First-principles data

Hf2ZrW2N5 in Imm2 | r2SCAN meta-GGA | density of states within about 0.4 eV of the Fermi level: 0.309 states/eV per atom
trigonal ordered Sn$_{0.25}$Si$_{1.25}$Ge$_{0.5}$C in P3m1, trigonal, arsenic-for-carbon substitution (site 4 of 4), 1 in 12 | DFT-LDA | density of states within about 0.4 eV of the Fermi level: 0.170 states/eV per atom